Computed values

## a-SiO<sub>2</sub> (4.1 OH/nm²), MoOF4 adsorbed, 1.45 nm² cell
HSE06-D3(BJ)//r2SCAN+rVV10 results
remark: not checked against measurements; one patch of a glass that a learned potential made; the slab has a lower form
adsorption energy of the intact molecule, negative when bound: -0.99 eV

## clean (0001) surface of ruthenium, dichlorobis(cyclopentadienyl)hafnium adsorbed on a full inhibitor layer of bis(dimethylamino)dimethylsilane (bound by SiMe2(NMe2)2 → SiC6H17N2* + ½ H2; 1.9 per nm²), 1.57 nm² cell
rev-vdW-DF2//r2SCAN+rVV10 results
remark: not checked against measurements
adsorption energy of the intact molecule, negative when bound: -0.57 eV

## clean (110) surface of tungsten, Mo(CO)6 adsorbed on a full inhibitor layer of aniline (bound by aniline → C6H6N* + ½ H2; 2.0 per nm²), 1.48 nm² cell
optB88-vdW//r2SCAN+rVV10 results
remark: not checked against measurements
adsorption energy of the intact molecule, negative when bound: -0.67 eV

## amorphous Al2O3 with 7.2 OH per nm², tricarbonyl(trimethylenemethane)ruthenium adsorbed on a full inhibitor layer of (dimethylamino)trimethylsilane (bound by SiMe3(NMe2) + H* → SiC3H9* + C2H7N; 2.7 per nm²), less one molecule per cell,, 1.11 nm² cell
optB88-vdW//r2SCAN+rVV10 results
remark: not checked against measurements; one patch of a glass that a learned potential made; the slab has a lower form
adsorption energy of the intact molecule, negative when bound: -0.95 eV